Relaxed structures from a DFT study of In on As's site near the interface of HfO2 on In-terminated InAs(001)

They can include metastable forms and reference structures, such as a clean host or a free molecule. Learned potentials proposed many of the starting structures, and made any amorphous part.

A periodic cell (As39H2Hf42In49O95, charge +2), relaxed in r2SCAN:
227
Lattice="12.2171 0 0 0 12.2171 0 -0.5656 0.4822 28.2393" pbc="T T T"
In 11.79 3.137 0.344
In 9.328 11.734 0.501
In 2.681 6.722 0.791
In 2.925 12.121 0.946
As 10.617 1.382 1.805
As 1.255 4.711 1.75
As 4.542 8.15 1.803
As 7.333 10.789 1.831
As 10.113 7.23 1.989
As 4.571 1.606 2.061
In 8.187 5.327 2.059
As 1.36 10.521 2.294
In 9.092 3.001 3.237
In 5.904 6.378 3.184
In 2.91 3.274 3.307
In 8.844 9.226 3.337
In 12.12 0.063 3.532
In 12.015 6.052 3.48
In 6.07 0.083 3.576
In 3.06 9.179 3.697
As 4.438 4.815 4.798
As 1.427 1.712 4.89
As 1.339 7.634 4.949
As 10.452 10.736 4.861
As 7.571 1.688 4.963
As 10.478 4.554 4.983
As 7.417 7.729 4.955
As 4.509 10.836 5.095
In 5.937 3.25 6.358
In 8.991 6.202 6.434
In 12.033 9.251 6.4
In 2.894 0.178 6.474
In -0.114 3.156 6.501
In 2.888 6.164 6.478
In 9.017 12.283 6.468
In 6.022 9.274 6.578
As 4.417 1.739 7.936
As 10.52 7.736 7.939
As 1.379 10.774 7.904
As 10.566 1.592 7.955
As 1.348 4.717 8.041
As 7.421 4.737 7.952
As 4.403 7.734 7.967
As 7.536 10.807 8.074
In 9.021 3.198 9.372
In 5.901 12.371 9.438
In 2.891 3.207 9.529
In 5.91 6.25 9.52
In -0.178 6.293 9.54
In 2.894 9.266 9.488
In -0.155 12.246 9.453
In 9.049 9.21 9.56
As 1.305 1.634 10.933
As 7.481 1.694 10.853
As 10.429 4.771 10.975
As 10.678 10.662 11.042
As 4.446 10.788 10.978
As 4.331 4.81 11.059
As 7.434 7.745 11.076
As 1.346 7.826 11.087
In 8.977 12.238 12.213
In 6.02 3.294 12.345
In 11.948 3.174 12.384
In 2.854 12.324 12.389
In 8.949 6.251 12.63
In 5.969 9.323 12.62
In 2.803 6.318 12.669
In 0.004 9.334 12.825
As 4.508 1.664 13.67
As 10.224 1.7 13.736
As 1.25 4.576 14.022
As 7.718 10.798 13.957
As 7.334 4.704 14.151
As 10.572 7.657 14.196
As 4.293 7.953 14.191
As 1.525 11.071 14.257
In 6.001 12.362 15.127
In 3.103 3.161 15.222
In 11.822 0.444 15.3
In 8.512 2.75 15.483
In 11.529 5.537 15.491
In 5.579 6.098 15.505
In 9.377 9.457 15.699
In 3.225 9.732 15.931
O 11.064 10.795 15.986
O 10.066 4.157 16.121
O 3.911 4.896 16.09
O 5.135 10.828 16.23
O 6.657 1.711 16.457
O 2.754 1.729 16.629
O -0.153 2.024 16.786
H 8.251 9.32 17.002
O 9.4 1.734 17.165
O 1.557 9.258 17.287
O 8.396 6.533 17.614
O 10.881 8.371 17.575
O 11.768 5.366 17.677
O 5.585 6.343 17.665
Hf -0.277 10.128 17.682
Hf 10.691 3.244 17.814
O 4.107 9.067 17.813
Hf 1.452 1.729 18.008
Hf 3.855 5.286 18.091
Hf 5.647 10.383 18.174
Hf 5.8 1.824 18.267
O 0.788 11.963 18.251
O 4.668 3.373 18.357
Hf 10.209 6.717 18.44
O 10.102 10.93 18.538
O 7.5 11.41 18.47
O 4.868 12.301 18.521
O 2.254 3.916 18.573
Hf 9.043 0.516 18.75
O 2.273 6.542 18.697
Hf 7.061 6.819 18.974
O 6.874 8.889 18.977
O 9.701 4.605 19.149
Hf 2.549 8.696 19.062
O 0.075 3.122 19.212
O 7.51 2.038 19.27
Hf 0.747 5.189 19.415
O 9.992 2.135 19.64
O 0.448 9.653 19.626
Hf 8.632 9.966 19.627
O 2.542 1.269 19.691
O 8.991 7.756 19.82
O 2.889 10.588 19.791
O 11.732 6.87 19.917
O 4.309 5.121 20.099
O 7.176 5.078 20.087
O 4.296 7.926 20.193
Hf 3.411 3.235 20.281
Hf 8.43 3.507 20.306
O 5.331 10.477 20.254
Hf 1.216 11.564 20.332
O 4.989 1.909 20.477
Hf 4.222 12.136 20.487
O 11.697 12.559 20.533
O 8.972 11.832 20.652
O 2.074 4.956 21.015
Hf 11.518 2.387 21.081
O 1.789 7.885 21.093
O 10.191 9.545 21.147
Hf -0.109 8.436 21.167
O -0.353 4.571 21.429
Hf 3.398 6.549 21.418
O 6.829 7.319 21.443
Hf 5.573 8.925 21.488
O 7.649 9.778 21.665
O 1.237 2.583 21.784
O 2.613 12.214 21.847
Hf 8.816 7.981 21.943
O 5.793 12.359 21.941
O 9.679 3.223 21.997
Hf 10.519 11.522 21.992
O 6.946 3.307 22.059
O 8.793 5.852 22.066
O 0.357 10.488 22.103
O 3.713 2.97 22.334
Hf 6.813 5.325 22.272
O 10.806 7.421 22.534
Hf 5.488 1.975 22.617
O 4.925 5.673 22.559
O 11.209 1.178 22.703
Hf 10.468 5.089 22.802
O 4.152 8.109 22.793
Hf 1.313 4.545 22.892
Hf 2.295 1.52 23.2
O 5.586 10.097 23.235
Hf 7.168 11.387 23.154
O 8.998 12.336 23.227
O 2.628 5.947 23.346
Hf 9.776 1.936 23.888
O -0.043 5.728 23.898
O 8.64 8.115 23.915
O 10.718 10.507 23.921
O 4.079 1.083 24.077
O 6.725 1.087 24.139
O 11.056 3.521 24.143
Hf 0.658 10.584 24.214
O 1.005 0.421 24.303
O 1.717 3.212 24.328
O 6.804 5.377 24.355
Hf 4.433 6.226 24.445
Hf 4.21 9.328 24.543
Hf 10.587 7.816 24.604
O 0.358 8.565 24.623
O 9.751 5.738 24.691
O 2.642 10.596 24.752
O 7.889 10.553 24.904
O 8.451 3.057 25.017
O 5.673 7.863 25.111
O 3.113 7.721 25.297
O 4.037 4.613 25.442
O 10.574 0.943 25.458
Hf 11.488 4.792 25.719
Hf 7.422 8.645 25.724
Hf 9.761 11.174 25.714
Hf 8.091 4.962 25.86
O 5.026 10.613 25.924
Hf 7.118 1.79 25.965
O -0.138 11.085 26.037
Hf 3.877 12.347 25.953
Hf 1.291 7.432 26.097
O 9.724 9.006 26.08
Hf 0.342 1.082 26.16
O 1.209 5.381 26.227
O 2.412 1.577 26.341
Hf 2.449 3.744 26.278
O 11.362 6.897 26.319
O 8.118 6.836 26.639
O 5.275 1.409 26.72
O 0.092 3.083 26.741
O 8.268 12.637 26.706
O 6.863 3.642 27.023
O 9.981 4.604 27.116
H 2.745 6.737 27.441
O 6.99 9.28 27.481
In 9.818 7.589 27.702
O 0.921 8.596 27.687
O 10.12 10.985 27.765
O 3.539 11.552 27.824
O 3.302 3.962 27.993
O 0.571 12.675 27.999
In 5.247 10.198 28.123
In -0.037 10.531 28.11
In 5.125 3.089 28.153

A periodic cell (As39H2Hf42In49O95, charge +3, net moment 1 μB), relaxed in r2SCAN:
227
Lattice="12.2171 0 0 0 12.2171 0 -0.5656 0.4822 28.2393" pbc="T T T"
In 9.014 3.923 0.426
In 0.883 2.6 0.463
In 9.426 12.021 0.554
In 2.862 6.624 0.663
In 3.046 0.054 0.905
As 10.845 8.01 1.66
As 4.712 8.085 1.713
As 10.898 1.611 1.754
As 7.477 10.88 1.821
As 1.436 4.783 1.867
As 4.652 1.747 2.03
As 1.481 10.609 2.095
In 9.118 9.325 3.217
In 9.326 3.059 3.324
In 12.034 6.246 3.31
In 3.029 3.295 3.398
In 6.102 0.167 3.493
In 3.106 9.224 3.544
In -0.016 12.261 3.473
In 5.783 6.632 3.583
As 1.481 1.716 4.875
As 7.646 1.75 4.888
As 4.519 4.804 4.938
As 10.568 4.751 4.878
As 1.422 7.7 4.88
As 7.655 7.858 4.875
As 10.558 10.806 4.896
As 4.56 10.865 4.992
In 2.969 0.189 6.438
In 9.107 0.157 6.45
In -0.065 3.211 6.409
In 6.088 3.261 6.431
In 9.054 6.259 6.449
In -0.07 9.295 6.394
In 2.913 6.26 6.506
In 6.094 9.348 6.494
As 4.489 1.746 7.914
As 10.636 1.687 7.933
As 4.5 7.81 7.931
As 10.608 7.785 7.924
As 1.466 10.819 7.91
As 1.376 4.753 8.003
As 7.525 4.797 7.984
As 7.606 10.86 8.017
In 5.966 0.171 9.434
In 9.11 3.249 9.414
In -0.091 12.305 9.427
In 2.945 3.238 9.484
In -0.126 6.324 9.546
In 5.967 6.31 9.518
In 2.985 9.315 9.488
In 9.112 9.258 9.534
As 7.528 1.739 10.842
As 1.376 1.673 10.918
As 4.387 4.839 11.022
As 10.507 4.809 11.016
As 10.73 10.72 11.012
As 4.521 10.822 10.999
As 7.501 7.793 11.07
As 1.427 7.853 11.06
In 9.014 12.276 12.202
In 6.048 3.314 12.348
In -0.187 3.189 12.408
In 2.915 12.364 12.394
In 2.863 6.331 12.649
In 8.986 6.28 12.647
In 6.036 9.35 12.648
In 0.067 9.366 12.781
As 4.536 1.711 13.708
As 10.274 1.726 13.731
As 1.342 4.591 14.044
As 7.77 10.849 13.962
As 7.334 4.74 14.171
As 10.661 7.671 14.156
As 4.33 7.956 14.198
As 1.576 11.085 14.239
In 6.027 12.385 15.149
In 11.86 0.436 15.281
In 3.136 3.166 15.319
In 8.562 2.805 15.474
In 11.608 5.562 15.484
In 5.551 6.099 15.563
In 9.464 9.455 15.653
In 3.238 9.723 15.942
O 11.145 10.79 15.99
O 10.157 4.168 16.1
O 5.136 10.833 16.218
O 3.953 4.859 16.298
O 6.612 1.718 16.517
O 2.85 1.735 16.739
O -0.104 1.971 16.801
H 8.314 9.322 16.904
O 9.405 1.775 17.149
O 1.595 9.222 17.302
O 8.522 6.546 17.521
O 10.979 8.337 17.536
O -0.347 5.344 17.673
O 5.615 6.36 17.716
Hf -0.239 10.105 17.699
Hf 10.742 3.241 17.803
O 4.125 9.049 17.835
Hf 1.475 1.649 18.057
Hf 5.678 10.369 18.146
Hf 5.813 1.75 18.337
Hf 3.995 5.216 18.272
O 0.833 11.91 18.299
Hf 10.3 6.7 18.41
O 10.129 10.902 18.523
O 7.511 11.458 18.45
O 4.77 3.366 18.641
O 4.863 12.241 18.593
Hf 9.069 0.517 18.727
O 2.367 3.896 18.702
O 7.017 8.929 18.747
O 2.403 6.481 18.877
Hf 7.188 6.89 18.873
O 9.755 4.6 19.134
Hf 2.58 8.666 19.082
O 0.137 3.078 19.195
O 7.527 1.991 19.31
Hf 0.782 5.134 19.447
O 10.022 2.136 19.614
Hf 8.653 9.984 19.628
O 0.46 9.578 19.665
O 2.567 1.237 19.754
O 9.088 7.761 19.783
O 2.883 10.542 19.814
O 7.191 5.078 19.904
O 11.771 6.82 19.93
O 5.383 10.353 20.23
Hf 8.419 3.526 20.289
O 4.22 7.922 20.277
Hf 3.378 3.071 20.417
Hf 1.199 11.473 20.416
O 4.981 1.732 20.597
O 4.567 5.107 20.557
O 9.015 11.837 20.614
Hf 4.22 11.971 20.563
O 11.725 12.529 20.559
O 2.108 4.887 21.037
Hf 11.508 2.368 21.067
O 6.839 7.345 21.091
Hf -0.171 8.383 21.217
O 10.166 9.537 21.206
O 1.699 7.785 21.264
O -0.365 4.51 21.407
Hf 3.303 6.54 21.466
Hf 5.497 8.898 21.595
O 7.627 9.759 21.618
O 1.279 2.523 21.793
O 9.632 3.23 21.946
O 6.797 3.366 21.939
Hf 6.415 5.402 21.87
Hf 8.731 7.92 21.892
O 2.566 12.156 21.891
Hf 10.518 11.517 22.012
O 8.535 5.77 22.098
O 5.67 12.114 22.113
O 0.326 10.434 22.152
O 3.754 2.93 22.445
O 10.679 7.342 22.529
Hf 5.502 1.887 22.631
O 3.799 9.27 22.616
O 11.122 1.219 22.676
Hf 10.375 5.106 22.742
O 4.987 6.781 22.657
Hf 1.267 4.466 22.873
O 8.949 12.313 23.149
Hf 7.186 11.324 23.208
Hf 2.273 1.41 23.288
O 2.847 5.643 23.362
O 6.08 9.591 23.63
O -0.049 5.643 23.839
Hf 9.672 1.949 23.856
O 8.506 8.175 23.885
O 10.723 10.596 24.02
O 4.096 0.991 24.052
O 6.742 1.06 24.148
O 10.892 3.564 24.125
O 6.364 5.267 24.18
O 0.804 12.591 24.221
O 1.641 3.135 24.293
Hf 0.633 10.561 24.274
O 9.661 5.8 24.585
Hf 4.447 6.128 24.616
O 0.236 8.554 24.607
Hf 4.071 9.341 24.551
Hf 10.465 7.847 24.703
O 8.272 3.131 24.792
O 2.936 7.686 25.039
O 2.601 10.7 24.958
O 7.895 10.741 25.037
O 5.393 7.789 25.319
O 10.495 0.954 25.437
Hf 7.162 8.798 25.374
Hf 7.935 5.079 25.515
Hf 11.308 4.796 25.75
Hf 9.72 11.222 25.786
O 4.029 4.576 25.892
O 5.105 10.611 25.919
Hf 7.038 1.916 25.967
Hf 1.174 7.342 26.012
Hf 3.92 12.358 25.966
O 2.307 1.403 26.084
O 9.67 9.074 26.112
Hf 0.253 0.976 26.167
Hf 2.275 3.64 26.177
O 1.131 5.309 26.195
O 11.337 6.846 26.211
O -0.068 11.097 26.227
O 7.861 6.92 26.358
O 5.169 1.648 26.648
O -0.01 3.061 26.563
O 8.201 0.634 26.81
O 9.632 4.614 26.928
O 7.023 3.803 26.986
H 2.868 6.63 27.294
O 7.091 9.248 27.38
O 1.015 8.454 27.657
O 10.069 11.124 27.806
In 8.782 8.093 27.874
O 3.7 11.646 27.876
In 4.848 3.598 27.993
O 2.43 3.351 28.096
In 5.41 10.312 28.109
O 0.612 1.009 28.159
In -0.28 10.103 28.215

A periodic cell (As39H2Hf42In49O95, charge +2), relaxed in r2SCAN:
227
Lattice="12.2171 0 0 0 12.2171 0 -0.5656 0.4822 28.2393" pbc="T T T"
In 0.328 9.712 0.017
In 0.649 2.575 0.449
In 9.057 3.945 0.445
In 9.37 11.98 0.556
In 3.105 0.39 0.676
In 2.783 6.661 0.727
As 4.665 8.114 1.739
As 10.862 8.062 1.681
As 10.801 1.57 1.811
As 4.864 1.939 1.818
As 1.376 4.763 1.863
As 7.431 10.875 1.856
As 1.638 10.828 2.001
In 9.101 9.336 3.227
In 3.105 3.239 3.256
In 12.046 6.275 3.31
In 6.005 0.27 3.414
In 9.284 3.095 3.359
In 3.077 9.333 3.52
In 0.022 12.247 3.466
In 5.751 6.635 3.569
As 1.508 1.75 4.828
As 7.611 1.75 4.888
As 4.479 4.798 4.901
As 10.572 4.782 4.883
As 1.423 7.763 4.859
As 7.634 7.856 4.869
As 10.561 10.823 4.89
As 4.574 10.917 4.985
In 2.963 0.219 6.417
In 9.107 0.184 6.432
In -0.04 3.229 6.372
In 6.068 3.289 6.407
In 9.043 6.273 6.447
In -0.077 9.317 6.394
In 2.913 6.292 6.461
In 6.095 9.379 6.471
As 10.651 1.71 7.912
As 4.485 1.766 7.911
As 4.501 7.83 7.912
As 10.604 7.799 7.923
As 1.468 10.843 7.904
As 1.385 4.782 7.98
As 7.515 4.806 7.98
As 7.614 10.877 8.008
In 5.967 0.185 9.419
In 9.113 3.259 9.394
In -0.09 12.324 9.417
In 2.944 3.26 9.468
In -0.124 6.332 9.533
In 5.963 6.328 9.503
In 2.986 9.33 9.473
In 9.111 9.273 9.527
As 7.535 1.747 10.834
As 1.38 1.689 10.913
As 4.391 4.849 11.018
As 10.51 4.814 11.007
As 10.736 10.732 11.007
As 4.525 10.832 10.992
As 7.503 7.801 11.066
As 1.433 7.861 11.053
In 9.017 12.282 12.199
In 6.05 3.318 12.343
In -0.187 3.196 12.405
In 2.918 12.374 12.387
In 2.866 6.336 12.645
In 8.99 6.283 12.64
In 6.039 9.357 12.64
In 0.072 9.372 12.772
As 4.542 1.712 13.712
As 10.286 1.722 13.733
As 1.347 4.592 14.047
As 7.781 10.846 13.96
As 7.344 4.737 14.17
As 10.674 7.665 14.152
As 4.338 7.956 14.196
As 1.585 11.087 14.235
In 6.034 12.375 15.145
In 11.871 0.432 15.288
In 3.136 3.161 15.328
In 8.573 2.797 15.476
In 11.615 5.554 15.496
In 5.56 6.095 15.559
In 9.479 9.444 15.656
In 3.244 9.716 15.943
O 11.159 10.781 15.993
O 10.165 4.157 16.107
O 5.144 10.825 16.219
O 3.955 4.861 16.292
O 6.624 1.708 16.51
O 2.857 1.73 16.75
O -0.087 1.962 16.81
H 8.314 9.304 16.893
O 9.422 1.76 17.143
O 1.602 9.213 17.303
O 8.528 6.533 17.524
O 10.988 8.322 17.536
O -0.341 5.325 17.683
O 5.625 6.356 17.711
Hf -0.231 10.093 17.706
Hf 10.755 3.227 17.811
O 4.131 9.037 17.832
Hf 1.488 1.638 18.078
Hf 5.68 10.358 18.151
Hf 5.82 1.738 18.33
Hf 3.995 5.225 18.268
O 0.841 11.9 18.314
Hf 10.306 6.685 18.417
O 7.515 11.446 18.447
O 10.133 10.881 18.515
O 4.79 3.367 18.623
O 4.865 12.231 18.585
Hf 9.077 0.501 18.72
O 2.38 3.894 18.703
O 7.02 8.92 18.752
O 2.398 6.472 18.873
Hf 7.195 6.88 18.879
O 9.759 4.586 19.133
Hf 2.587 8.653 19.087
O 0.149 3.061 19.21
O 7.537 1.977 19.293
Hf 0.787 5.112 19.469
O 10.031 2.118 19.61
Hf 8.658 9.969 19.634
O 0.466 9.556 19.669
O 2.593 1.257 19.767
O 9.089 7.745 19.786
O 2.888 10.536 19.806
O 7.201 5.071 19.908
O 11.767 6.8 19.939
O 5.379 10.344 20.236
Hf 8.418 3.509 20.279
O 4.232 7.895 20.262
Hf 3.44 3.088 20.399
Hf 1.2 11.441 20.438
O 4.56 5.095 20.529
O 5.019 1.722 20.585
O 9.032 11.824 20.6
Hf 4.223 11.974 20.56
O 11.744 12.517 20.577
Hf 11.501 2.351 21.091
O 2.113 4.86 21.053
O 6.85 7.337 21.094
O 1.704 7.764 21.249
Hf -0.168 8.36 21.227
O 10.17 9.515 21.198
O -0.36 4.494 21.413
Hf 3.31 6.525 21.471
Hf 5.502 8.876 21.593
O 7.632 9.753 21.622
O 1.237 2.499 21.861
O 9.618 3.219 21.938
O 6.802 3.356 21.927
Hf 6.443 5.39 21.889
Hf 8.738 7.916 21.91
O 2.576 12.134 21.884
Hf 10.517 11.495 22.02
O 8.538 5.766 22.116
O 5.666 12.101 22.119
O 0.325 10.403 22.156
O 3.76 2.91 22.429
O 10.688 7.332 22.545
Hf 5.514 1.865 22.644
O 3.786 9.161 22.608
O 11.078 1.198 22.681
O 5.003 6.736 22.65
Hf 10.382 5.083 22.751
Hf 1.289 4.419 22.906
O 8.94 12.262 23.131
Hf 7.173 11.308 23.23
Hf 2.284 1.391 23.295
O 2.863 5.613 23.358
O 6.061 9.57 23.624
Hf 9.6 1.926 23.848
O -0.035 5.598 23.848
O 8.494 8.167 23.896
O 4.1 0.958 24.041
O 10.702 10.544 24.013
O 6.811 1.101 24.118
O 10.872 3.532 24.108
O 6.364 5.23 24.191
O 0.825 12.562 24.209
Hf 0.615 10.525 24.291
O 1.724 3.121 24.361
Hf 4.053 9.263 24.547
O 9.674 5.797 24.589
Hf 4.443 6.076 24.623
O 0.245 8.52 24.623
Hf 10.462 7.843 24.721
O 8.277 3.154 24.808
O 2.585 10.616 24.928
O 2.934 7.617 25.069
O 7.871 10.735 25.059
O 5.401 7.731 25.308
O 10.464 0.926 25.401
Hf 7.14 8.79 25.404
Hf 7.948 5.074 25.529
Hf 11.322 4.773 25.737
Hf 9.713 11.206 25.797
O 5.084 10.494 25.93
Hf 7.009 1.932 26.016
O 4.015 4.609 25.986
Hf 3.918 12.264 25.955
Hf 0.217 0.976 26.139
Hf 1.168 7.311 26.062
O 9.653 9.063 26.119
O 2.31 1.349 26.16
O 1.141 5.261 26.232
O 11.344 6.824 26.217
O -0.109 11.082 26.204
Hf 2.304 3.579 26.294
O 7.872 6.922 26.381
O -0.061 3.03 26.525
O 5.227 1.398 26.56
O 8.214 0.653 26.815
O 9.653 4.605 26.938
O 7.02 3.836 27.006
H 2.8 6.652 27.353
O 7.074 9.238 27.406
O 0.978 8.476 27.673
O 10.051 11.11 27.815
In 8.788 8.117 27.899
O 3.651 11.618 27.872
O 0.451 0.961 28.118
In 5.373 10.309 28.139
O 2.171 3.185 28.198
In 5.093 4.716 28.195

A periodic cell (As39H2Hf42In49O95, charge +1, net moment 1 μB), relaxed in r2SCAN:
227
Lattice="12.2171 0 0 0 12.2171 0 -0.5656 0.4822 28.2393" pbc="T T T"
In 0.324 9.712 0.041
In 9.05 4.412 0.427
In 0.619 2.554 0.456
In 9.413 12.059 0.566
In 3.102 0.378 0.713
In 2.786 6.667 0.73
As 10.881 8.11 1.692
As 4.862 1.957 1.813
As 4.667 8.118 1.753
As 7.457 10.92 1.84
As 10.772 1.661 1.854
As 1.355 4.784 1.856
As 1.617 10.841 2.035
In 3.097 3.269 3.238
In 9.08 3.255 3.228
In 9.113 9.376 3.222
In 12.037 6.309 3.322
In 6.03 0.302 3.416
In -0.01 0.093 3.463
In 3.083 9.346 3.531
In 5.785 6.617 3.556
As 1.523 1.768 4.832
As 10.556 4.763 4.85
As 7.637 1.758 4.902
As 4.488 4.8 4.902
As 1.438 7.771 4.875
As 7.653 7.87 4.86
As 10.571 10.847 4.903
As 4.592 10.934 4.978
In -0.048 3.251 6.346
In 2.976 0.23 6.41
In 9.108 0.195 6.443
In 6.078 3.277 6.399
In 9.078 6.272 6.418
In -0.068 9.329 6.393
In 2.927 6.293 6.465
In 6.109 9.386 6.458
As 10.663 1.724 7.911
As 4.49 1.772 7.92
As 4.515 7.839 7.911
As 10.61 7.807 7.924
As 1.478 10.855 7.905
As 1.388 4.783 7.979
As 7.525 4.82 7.961
As 7.62 10.875 8.018
In 5.973 0.187 9.419
In 9.115 3.271 9.381
In -0.085 12.336 9.413
In 2.945 3.264 9.467
In -0.116 6.337 9.525
In 5.977 6.329 9.494
In 2.994 9.335 9.467
In 9.115 9.272 9.529
As 7.543 1.754 10.83
As 1.386 1.692 10.919
As 10.516 4.818 11.005
As 4.401 4.853 11.016
As 10.742 10.736 11.006
As 4.53 10.834 10.996
As 7.509 7.798 11.072
As 1.441 7.863 11.052
In 9.02 12.286 12.194
In 6.057 3.32 12.342
In -0.185 3.199 12.404
In 2.924 12.375 12.389
In 2.875 6.337 12.642
In 8.996 6.28 12.642
In 6.045 9.357 12.641
In 0.077 9.374 12.766
As 4.55 1.712 13.713
As 10.29 1.721 13.734
As 1.353 4.592 14.047
As 7.789 10.847 13.959
As 7.348 4.734 14.176
As 10.684 7.66 14.151
As 4.344 7.954 14.2
As 1.589 11.085 14.236
In 6.037 12.37 15.147
In 11.873 0.425 15.288
In 3.137 3.154 15.33
In 8.576 2.792 15.477
In 11.62 5.548 15.5
In 5.561 6.09 15.564
In 9.487 9.435 15.656
In 3.242 9.712 15.945
O 11.163 10.775 15.996
O 10.169 4.151 16.109
O 5.143 10.82 16.218
O 3.957 4.854 16.296
O 6.621 1.699 16.517
O 2.848 1.718 16.744
O -0.09 1.952 16.811
H 8.306 9.291 16.877
O 9.421 1.754 17.143
O 1.6 9.204 17.303
O 8.531 6.521 17.524
O 10.99 8.31 17.531
O -0.335 5.314 17.686
O 5.624 6.349 17.715
Hf -0.232 10.083 17.712
Hf 10.755 3.219 17.815
O 4.128 9.031 17.831
Hf 1.484 1.623 18.079
Hf 5.679 10.351 18.152
Hf 5.822 1.723 18.34
Hf 3.997 5.213 18.273
O 0.84 11.888 18.315
Hf 10.308 6.676 18.419
O 7.511 11.441 18.445
O 10.128 10.865 18.513
O 4.79 3.354 18.625
O 4.859 12.221 18.589
Hf 9.08 0.489 18.721
O 2.381 3.887 18.698
O 7.021 8.912 18.744
O 2.407 6.464 18.893
Hf 7.199 6.87 18.881
O 9.765 4.578 19.135
Hf 2.587 8.649 19.091
O 0.152 3.045 19.21
O 7.541 1.965 19.298
Hf 0.785 5.097 19.478
O 10.033 2.109 19.606
Hf 8.648 9.961 19.643
O 0.469 9.542 19.672
O 2.591 1.252 19.768
O 9.09 7.738 19.781
O 2.884 10.532 19.806
O 7.205 5.061 19.901
O 11.773 6.794 19.937
O 5.38 10.334 20.23
Hf 8.417 3.5 20.286
O 4.223 7.903 20.27
Hf 3.439 3.069 20.398
O 4.572 5.089 20.529
Hf 1.195 11.428 20.453
O 5.019 1.706 20.585
O 9.034 11.817 20.597
Hf 4.222 11.958 20.569
O 11.739 12.502 20.573
O 2.122 4.835 21.048
Hf 11.501 2.338 21.092
O 6.848 7.325 21.09
Hf -0.17 8.35 21.239
O 10.169 9.507 21.196
O 1.701 7.751 21.272
O -0.35 4.485 21.399
Hf 3.309 6.512 21.46
Hf 5.504 8.876 21.606
O 7.628 9.74 21.613
O 1.23 2.482 21.873
O 9.63 3.211 21.931
O 6.8 3.344 21.916
Hf 6.432 5.386 21.888
Hf 8.737 7.906 21.912
O 2.571 12.129 21.887
Hf 10.507 11.479 22.027
O 8.536 5.753 22.111
O 5.667 12.089 22.122
O 0.318 10.391 22.161
O 3.76 2.893 22.425
O 10.688 7.322 22.538
Hf 5.514 1.852 22.648
O 4.99 6.765 22.641
O 3.795 9.229 22.607
O 11.079 1.178 22.677
Hf 10.391 5.08 22.74
Hf 1.296 4.404 22.905
O 8.927 12.259 23.125
Hf 2.28 1.379 23.315
O 2.875 5.596 23.344
Hf 7.162 11.314 23.275
O 6.071 9.559 23.634
O -0.023 5.585 23.835
Hf 9.621 1.908 23.861
O 8.503 8.186 23.884
O 4.097 0.945 24.046
O 10.69 10.532 24.023
O 6.778 1.068 24.141
O 10.878 3.521 24.098
O 6.338 5.211 24.14
O 0.815 12.55 24.212
Hf 0.608 10.514 24.306
O 1.737 3.12 24.366
O 9.689 5.794 24.564
Hf 4.435 6.073 24.622
O 0.231 8.51 24.626
Hf 4.051 9.266 24.55
Hf 10.445 7.846 24.74
O 8.253 3.123 24.758
O 2.575 10.608 24.946
O 2.918 7.616 25.045
O 7.87 10.728 25.092
O 5.384 7.727 25.306
O 10.465 0.908 25.408
Hf 7.14 8.771 25.42
Hf 7.946 5.044 25.481
Hf 11.318 4.765 25.73
Hf 9.713 11.184 25.833
O 5.082 10.492 25.937
Hf 7.004 1.945 26.029
O 4.005 4.619 25.996
Hf 3.921 12.262 25.975
O 2.306 1.343 26.149
Hf 1.165 7.307 26.066
Hf 0.219 0.964 26.152
O 1.14 5.257 26.238
O 11.342 6.812 26.219
O 9.635 9.041 26.157
O -0.114 11.063 26.21
Hf 2.296 3.575 26.311
O 7.847 6.909 26.268
O -0.06 3.018 26.52
O 5.221 1.406 26.57
O 8.212 0.668 26.824
O 6.986 3.872 26.944
O 9.638 4.578 26.876
H 2.805 6.665 27.351
O 7.056 9.171 27.43
O 0.979 8.478 27.671
O 10.067 11.148 27.834
In 8.738 7.98 27.944
O 3.657 11.62 27.888
O 0.454 0.938 28.12
O 2.142 3.17 28.209
In 5.155 4.712 28.179
In 5.389 10.301 28.158
